Simulation summary

crystal & case & theory & shortest bond length from In to the ligand's amine N [Å] & longest bond length from In to the ligand's amine N [Å] & bond length R(In–OH) [Å] & shortest In–OH2 bond length [Å] & greatest indium–oxygen bond length to an aqua ligand [Å] \\
\hline
[In(C$_2$H$_8$N$_2$)(OH)(H$_2$O)$_3$]²⁺ in aqueous solution & octahedral, singlet, ligand bound by 2 amine N; ligand, in any protonation state: ethylenediamine & B3LYP-D4/C-PCM with no outer waters & 2.255 & 2.270 & 2.054 & 2.295 & 2.307 \\